PBE0@PBE run on hexagonal Li3Sb(0001) (space group P63/mmc), 8.3 Å film finished: calculated band gap E_g = 2.28 eV; vs experiment: Li3Sb (hexagonal, P63/mmc): band gap 1.0 eV (n-type photocathode)
HSE06@PBE run on WSeTe (space group Pnnm), nanosheet, 2 layers finished: calculated band gap E_g = 1.57 eV
PBEsol run on L11 CuNi(10-10), 4.3 Å film finished: calculated band gap E_g = 0.00 eV
LDA run on PtSnS4 (space group C2/m), nanosheet, 3 layers finished: calculated band gap E_g = 0.76 eV